Computed values

r2SCAN gives a (101̄0)-oriented Au₃RhCa₄ surface in R3̄m (film thickness 4.3 Å) (remark: doubtful) a DOS near EF (about ±0.2 eV) of 0.445 states/eV per atom. HSE06 gives a (0001)-oriented Pd₂Pt₇ surface in P3̄1m (film thickness 13.5 Å) a DOS near EF (about ±0.2 eV) of 1.298 states/eV per atom. HSE06 gives a (110)-oriented RhYSb surface in F4̄3m (film thickness 11.4 Å) a DOS near EF (about ±0.2 eV) of 0.494 states/eV per atom. LDA gives a (110)-oriented ZnCo₂Y₃ surface in P4/mmm (film thickness 9.4 Å) a DOS near EF (about ±0.2 eV) of 0.896 states/eV per atom and a maximum atom-resolved spin moment of 0.001 Bohr magnetons. MS0 gives Al₃PdSc₃Si₂ in P6̄2m a DOS near EF (about ±0.2 eV) of 0.376 states/eV per atom. PBEsol predicts that a (110)-oriented FeCrVSi surface in F4̄3m (film thickness 4.0 Å) (remark: doubtful) has a DOS near EF (about ±0.2 eV) of 0.764 states/eV per atom, a spin polarization ratio near the Fermi energy of -26.42 % and a maximum atom-resolved spin moment of 2.039 Bohr magnetons. r2SCAN predicts that a (101̄0)-oriented GaCoY surface in P6̄2m (film thickness 6.0 Å) has a DOS near EF (about ±0.2 eV) of 0.621 states/eV per atom. PBEsol gives the (100) surface of Ag3CuIn in Pnma (7.0 Å film) a DOS near EF (about ±0.2 eV) of 0.341 states/eV per atom. r2SCAN predicts that the (0001) surface of Pt3Te8 in R-3 (7.2 Å film) has a DOS near EF (about ±0.2 eV) of 0.393 states/eV per atom. HSE06 predicts that GaCr₄ in I4/m has a DOS near EF (about ±0.2 eV) of 0.478 states/eV per atom. PBEsol predicts that a (010)-oriented Zn₅Pd₆Hf surface in Cmmm (film thickness 12.0 Å) (remark: doubtful) has a DOS near EF (about ±0.2 eV) of 0.550 states/eV per atom. HSE06+D3(BJ) predicts that CrV₂S₆ in C2/m has a DOS near EF (about ±0.2 eV) of 0.188 states/eV per atom, a spin polarization ratio near the Fermi energy of 57.19 % and a maximum atom-resolved spin moment of 2.776 Bohr magnetons. PBEsol gives a (110)-oriented film of Ag₃Y₂Ba (thickness ≈ 8 Å, indices referred to the ordered cell, Sr substituted for the outermost Ba) a DOS near EF (about ±0.2 eV) of 1.024 states/eV per atom. PBEsol gives Zn₂NiSc₃ in P4/mmm a DOS near EF (about ±0.2 eV) of 0.776 states/eV per atom. PBEsol gives a (112̄0)-oriented AlGaPdLa surface in R3m (film thickness 4.2 Å) a DOS near EF (about ±0.2 eV) of 1.216 states/eV per atom. vdW-DF3-opt2 gives Pt₈Ge in I4/mmm a DOS near EF (about ±0.2 eV) of 1.040 states/eV per atom.